{"formula": "bare Mo(110) slab", "case": "surface Mo atom (bonded to 10 Mo, and to O of the adsorbate; 0.1 Å above the adsorbate-free surface's top heavy atom) beside intact adsorbed SiMe3(OEt), areal coverage of 0.89 per square nanometer", "xc": "r2SCAN+rVV10", "shortest Mo–Mo bond [angstrom]": 2.72, "maximum bond distance r_max(Mo–Mo) [angstrom]": 3.17, "length of the Mo-O bond to the adsorbed species [angstrom]": 2.36}